DFT results

Within optB88-vdW//rev-vdW-DF2, the reaction CH2C(C)C* + O* → CHC(C)C* + OH* on Ru(10-15) (remark: the same calculation in rev-vdW-DF2 missed its lab check) is found to have an activation energy relative to the separately adsorbed reactants of 2.10 eV.
the surface reaction CH$_{2}$C(O)CHCHCHCH* + O* ⟶ CHCHCHCHC(CH)O* + OH* on the Ir(211) slab was studied in r2SCAN+rVV10//rev-vdW-DF2 (remark: the same calculation in rev-vdW-DF2 missed its lab check; a much lower path may exist), where its activation energy relative to the separately adsorbed reactants equals 1.86 eV.
the reaction Ni(tmeda)Cl2* + Al(CH3)3* → Ni(tmeda)Cl* + Al(CH3)3Cl* on Al/Ni-terminated NiAl(110) (tmeda: tetramethylethylenediamine) was studied in optB88-vdW//rev-vdW-DF2 (remark: the same calculation in rev-vdW-DF2 missed its lab check; close to its periodic image, so may depend on the cell's size; the path may rise further; only an estimate, as no saddle converged; further bonds break past the saddle), where its activation energy relative to the separately adsorbed reactants equals 0.27 eV.
Within RPBE//rev-vdW-DF2, the reaction NH3* + Cl* → NH2* + HCl* on Ni/Si-terminated NiSi(010) (axes b < a < c) (remark: a lower minimum lies just before the saddle; the top lies below the separated reactants or products) is found to have an activation energy relative to the separately adsorbed reactants of 1.21 eV.
the reaction Mo(N(CH3)2)* + H* → Mo* + HN(CH3)2* on Mo(110) was studied in RPBE//rev-vdW-DF2 (remark: the saddle is only one stage's, and another may be higher; DFT didn't follow the whole path), where its activation energy relative to the separately adsorbed reactants equals 1.19 eV.
the step in which adsorbed MoF$_{6}$ and adsorbed SiH$_{3}$ react to give adsorbed MoF$_{5}$ and adsorbed SiH$_{3}$F on Si-terminated Mo$_{3}$Si(110) was studied in r2SCAN+rVV10//rev-vdW-DF2 (remark: the same calculation in rev-vdW-DF2 missed its lab check; DFT didn't follow the whole path; further bonds break past the saddle), where its activation energy relative to the separately adsorbed reactants equals 0.58 eV.
the reaction TiCl4* + H* → TiCl3* + HCl* on Si/Ti-terminated C54-TiSi2(131) (axes a < b < c) was studied in r2SCAN+rVV10//rev-vdW-DF2 (remark: the same calculation in rev-vdW-DF2 missed its lab check; only an estimate, as no saddle converged; a reactant or product has no intact minimum), where its activation energy relative to the separately adsorbed reactants equals 1.20 eV.
cyclo[CCH(O)CH$_{2}$CH$_{2}$CCHCH$_{2}$CH$_{2}$](ads) + O(ads) → cyclo[CCH(O)CH$_{2}$CH$_{2}$CCHCH$_{2}$CH](ads) + OH(ads) on Rh(111) was studied in RPBE//rev-vdW-DF2 (remark: only an estimate, as no saddle converged), where its activation energy relative to the separately adsorbed reactants equals 1.14 eV.